Calculated properties

gaseous WOCl4(thf)⁺, doublet, cation of: tetrachlorooxo(tetrahydrofuran)tungsten / ωB97X-D3(BJ) / shortest W-O distance (center to ligand): 1.665 Å / longest W-O distance (center to ligand): 2.110 Å / shortest W-Cl distance (center to ligand): 2.212 Å / longest W-Cl distance (center to ligand): 2.573 Å / smallest Cl-W-Cl angle: 62 degrees / largest Cl-W-Cl angle: 152 degrees